First-principles data

With HSE06 on r2SCAN geometries, we obtain for an O atom (bonded to 1 In, 2 Ga and 1 Zn; 2.80 Å from the defect) at an O vacancy holding one H (charge +1; as H on metal; the missing O was bonded to 2 Ga and 1 Zn; nearest metals Ga at 1.8 Å, Zn at 2.0 Å, Ga at 2.8 Å, In at 2.9 Å and In at 3.4 Å) in InGaZnO4 (amorphous) (remark: such values missed their lab check; a learned potential made the glass; includes a lasting rearrangement of the glass) a quadrupole coupling C_Q of ¹⁷O of 2.82 MHz.